Simulation summary

- BaPb2 [P-3m1]: r²SCAN bulk modulus B 33 GPa
- ZrNbVMn [P4/mmm], 1 + 1 superlattice: r²SCAN calculated band gap Eg 0.00 eV
- VCrN [P-31m], 2 + 2 superlattice: r²SCAN heat of formation -0.66 eV per atom
- PrSCl [P4/nmm]: M06-SX total magnetic moment per atom 0.67 μ_B/atom
- ZrSnO4 [Cmmm], 1 + 1 superlattice: SCAN calculated band gap Eg 2.76 eV
- Ba4PbP [P4/mmm]: HSE Debye characteristic temperature from elastic data 144.3 K
- Y2H2ClI3 [P3m1]: MGGAC CBM effective mass 1.40 mₑ
- Cs2PdSb2 [Cmcm]: SG4 heat of formation -0.45 eV per atom